orthorhombic Mn₄Co₃Ni in Amm2 | DFT-PBEsol | volume per atom 10.1 Å³ per atom
W3TaS6Te2 in Imm2 | rev-vdW-DF2 | electronic DOS in a window of about ±0.4 eV centered on the Fermi energy 0.317 states/eV per atom